DFT results

Q: What does r²SCAN give for orthorhombic Al2MgSe4 (No. 66)?
A: The enthalpy of formation is -1.01 eV per atom.

Q: What does HSE06 give for orthorhombic Sn3Si2C3 (No. 42)?
A: The wavenumber of the lowest-lying optical phonon at the Brillouin zone centre (negative if imaginary) is -127.9 cm-1.

Q: What does r²SCAN give for monoclinic ordered In0.5Ga0.25Al0.25P (No. 6) (under uniaxial strain of -2% in the [010] direction)?
A: The volume per atom is 22.8 Å³ per atom.

Task: estimate the SCAN result for MoRuGe (P-6m2).
Answer: enthalpy of formation -0.20 eV per atom

Q: What does r2SCAN+D3(BJ)-ATM give for NaBaCaAgBr6 (R3)?
A: The effective mass of electrons is 0.40 m_e.

Task: estimate the HSE03 result for tetragonal RhNiSi4 (No. 123) (remark: doubtful: it includes the strain energy of another functional's geometry).
Answer: mixing energy relative to NiSi2 and RhSi2 in the Fm-3m structure -37.47 meV/atom

Q: What does r²SCAN give for orthorhombic Sn2CaSe3 (No. 71) ([001], [010] shear strain component = +2.25%) (remark: doubtful)?
A: The mean long-wavelength refractive index is 3.974.

Q: What does r2SCAN+D3(BJ)-ATM give for Li2InGaO4 (I-4)?
A: The effective mass of electrons is 0.38 m_e.

Task: estimate the PET-OMAD-S (machine-learned potential) result for CaMg2WO6 (R3).
Answer: Voigt–Reuss–Hill shear modulus 65.68 GPa, Hill Young's modulus EH 168.3 GPa, C11 234.6 GPa, C12 101.0 GPa, C13 68.29 GPa and C33 215.5 GPa

Q: What does HSE06 give for tetragonal Al6CoSr (No. 123)?
A: The near-Fermi-level density of states (DOS, window half-width ≈ 0.2 eV) is 0.310 states/eV per atom.

Task: estimate the HISS result for tetragonal BiVNbTi (No. 139).
Answer: volume per atom 17.7 Å³ per atom

Q: What does r²SCAN give for tetragonal SnHf2Mg (No. 123)?
A: The crystallographic density Dx is 9.822 g/cm3, the average nearest-neighbor distance ⟨dNN⟩ is 3.063 Å, the a is 4.332 Å, the c-axis lattice parameter is 4.504 Å and the mean bond length between the Hf site and its 12 nearest neighbours is 3.104 Å.